According to DFT (r2SCAN), the (110) surface plane of tetragonal Fe5 Ta1 Ti4 (P4/mmm, #123) (6.2 Å film) (remark: doubtful) has a magnetic moment of 0.37 μ_B/atom.

According to WC, Ni3Fe2Cu3 (Cmmm) has a magnetic moment of 0.99 μ_B/atom.

According to hybrid DFT (HSE06), the (11-20) surface plane of rhombohedral Ag1 Cu2 Ni1 (R3m, #160) (3.9 Å film) has a magnetic moment of 0.24 μ_B/atom.

At the DFT (LDA) level, tetragonal Ga1 Ni4 Pt4 (I4/mmm, #139) shows a magnetic moment of 0.00 μ_B/atom.

According to hybrid DFT (HSE06), the (111) surface of CrIr3 (Pm-3m) (6.5 Å film) (remark: doubtful) has a magnetic moment of 0.53 μ_B/atom.

At the hybrid DFT (HSE06) level, cubic Cd1 Mn4 Ta1 (F-43m, #216) shows a magnetic moment of 2.16 μ_B/atom.

According to DFT-PBEsol, tetragonal Ag2 Ba2 Co1 O2 Se2 (I4/mmm, #139) has a magnetic moment of 0.27 μ_B/atom.

At the DFT (r2SCAN) level, the (10-10) surface plane of rhombohedral Cr3 Ge2 V3 (R32, #155) (5.6 Å film) (remark: doubtful) shows a magnetic moment of 0.52 μ_B/atom.